First-principles data

single O atom inserted into amorphous Mo36Si18N46, mean over cells by DFT-r2SCAN (remark: not checked against measurements; the glass itself settled at a saddle, which makes this unsure; a most stable site has a host atom moved to another place, and a lower one may have been missed; a learned potential made the glass) -> zero-point correction to the activation energy of diffusion -0.02 eV